Hf substituting for Ga, with H added, near the a-Al$_{2}$O$_{3}$/a-InGa$_{3}$Zn$_{2}$O$_{8}$ interface, at a depth of 2.2 Å in amorphous InGa$_{3}$Zn$_{2}$O$_{8}$ from interface 1 by r2SCAN (remark: one site in one model; not checked against measurements) -> binding energy (positive if bound) relative to interstitial H 5.5 Å into the amorphous InGa3Zn2O8 (Fermi level at the VBM of amorphous InGa3Zn2O8) -0.12 eV, binding energy (positive if bound) relative to interstitial H 5.5 Å into the amorphous InGa3Zn2O8 (Fermi level at mid-gap of amorphous InGa3Zn2O8) -0.12 eV, binding energy (positive if bound) relative to interstitial H 5.5 Å into the amorphous InGa3Zn2O8 (Fermi level at the CBM of amorphous InGa3Zn2O8) -0.12 eV